According to DFT-r2SCAN, substitutional In on the Ge site in antifluorite magnesium germanide (sublattice concentration 1/16) has a lattice parameter along the a axis of 6.382 Å, a mean dopant-site bond length (CN = 8) of 2.809 Å and a volume change per atom of 1.335 %.

At the DFT-r2SCAN level, substitutional Au on the Hg site (site 2 of 3) in trigonal MgCd2Hg3Te6 [No. 156] (11.1% Au-doped) shows a lattice parameter along the a axis of 4.624 Å, a unit-cell edge length c of 22.52 Å, a mean dopant-site bond length (CN = 4) of 2.734 Å and a volume change per atom of -1.104 %.

At the DFT-PBEsol level, substitutional Ag on the Cd site in wurtzite cadmium oxide (doped with 5.56% silver and biaxially strained by -1% in the (0001) plane) shows a lattice parameter along the a axis of 3.601 Å, a unit-cell edge length c of 5.776 Å, a mean dopant-site bond length (CN = 4) of 2.207 Å and a volume change per atom of -0.083 %.

At the DFT-PBEsol level, zinc-blende gallium antimonide shows a lattice parameter along the a axis of 6.112 Å, a crystal density of 5.571 g/cm3, an average distance from each atom to its closest neighbor of 2.646 Å and a separation of the closest pair of atoms of 2.646 Å. Experiment gives GaSb (F-43m) a = 6.095 Å (sphalerite, 298 K) and a density of 5.613 g/cm³ (300 K).

At the DFT-PBEsol level, substitutional Bi on the Pb site (site 1 of 3) in monoclinic Pb3Sn2S2Se3 [No. 8] (sublattice concentration 1/9) shows a lattice parameter along the a axis of 7.253 Å, a unit cell dimension b of 4.139 Å, a unit-cell edge length c of 17.72 Å, a mean dopant-site bond length (CN = 6) of 2.914 Å and a volume change per atom of -0.303 %.

At the DFT-r2SCAN level, monoclinic MgZn5O6 [No. 8] shows a lattice parameter along the a axis of 11.80 Å, a unit cell dimension b of 3.245 Å, a unit-cell edge length c of 7.642 Å and a ∠(a, c) of the conventional cell of 104.4 degrees.

According to DFT (LDA), antifluorite potassium hexabromoplatinate(IV) has a lattice parameter along the a axis of 9.991 Å. As measured, K2PtBr6 (Fm-3m) has a = 10.38 Å (K2PtCl6 type (J1_1)).

At the DFT-r2SCAN level, triclinic Al5PAs3Sb [No. 1] shows a lattice parameter along the a axis of 4.053 Å, a unit cell dimension b of 5.730 Å and a unit-cell edge length c of 10.73 Å.

According to DFT-PBEsol, O substituting for N (site 2 of 2) in β-Si3N4 [P63/m] (3.12% O) has a lattice parameter along the a axis of 7.617 Å, a unit-cell edge length c of 2.930 Å, a mean dopant-site bond length (CN = 3) of 1.803 Å and a volume change per atom of 0.339 %.

At the DFT-PBEsol level, Cd substituting for Cu (next to 3 Ag and 8 Al) in CoAgCu2Al6 [P3m1] (1 in 6) shows a lattice parameter along the a axis of 4.174 Å, a unit-cell edge length c of 10.13 Å, a mean dopant-site bond length (CN = 11) of 2.761 Å and a volume change per atom of 2.911 %.

At the DFT-PBEsol level, rhombohedral ScTiN2 [No. 166] shows a lattice parameter along the a axis of 3.047 Å and a unit-cell edge length c of 15.05 Å.

According to DFT-PBEsol, trigonal InAlN2 [No. 156] has a lattice parameter along the a axis of 3.308 Å, a unit-cell edge length c of 5.455 Å, a crystal density of 5.457 g/cm3, an average distance from each atom to its closest neighbor of 1.955 Å and a mean interatomic distance between aluminum and its 4 nearest neighbouring atoms of 1.956 Å.

According to DFT-PBE, Zn substituting for Cu in RuCuAl4 [R-3m] (14.3% Zn) has a lattice parameter along the a axis of 4.128 Å, a unit-cell edge length c of 20.47 Å, a mean dopant-site bond length (CN = 8) of 2.617 Å and a volume change per atom of 0.684 %.

According to DFT-r2SCAN, substitutional B on the C site in monoclinic Si3C [No. 12] (25% B-doped) has a lattice parameter along the a axis of 11.82 Å, a unit cell dimension b of 3.378 Å, a unit-cell edge length c of 6.148 Å, a mean distance between the dopant and the closest atom of 1.694 Å and a volume change per atom of 0.636 %.

At the PBE+D3(BJ) level, substitutional Ga on the Ti site in trigonal TiPtS4 [No. 164] (sublattice concentration 1/4) shows a lattice parameter along the a axis of 3.510 Å, a unit-cell edge length c of 10.13 Å, a mean dopant-site bond length (CN = 6) of 2.462 Å and a volume change per atom of -0.963 %.

At the DFT-PBEsol level, a (10-10)-oriented film of silver (Ag) (roughly 10 angstroms thick) shows a lattice parameter along the a axis of 2.865 Å, a unit cell dimension b of 4.695 Å, an average distance from each atom to its closest neighbor of 2.820 Å and a distance between the outermost atomic planes of 8.078 Å.